Compound, System, Functional, Remark, Result
orthorhombic Sb₂Se₃, "Pb on the Sb site, Wyckoff position 4c, coordinated by 6 Se at an average distance of 2.95 Å", DD-RSH-CAM, "spin-orbit coupling matters here, and is left out; this method missed its lab check", E(+/−) - E_VBM 0.28 eV; E_CBM - E(+/−) 1.10 eV
diamond (C), "Al–H defect pair (Al_C–Hᵢ), total spin moment of 0 μB in the 0 charge state and 1 μB in the -1 charge state", HISS, "the pair isn't bound at some charges; one vibration describes it poorly; the carrier changes its orbital on the way; from an extrapolated curve; such barriers missed their lab check, and real ones can be far lower", "E_b,n (classical, CC diagram, q = 0 before capture) 1.38 eV; Marcus barrier for conduction-band electron capture by the 0 charge state 0.17 eV"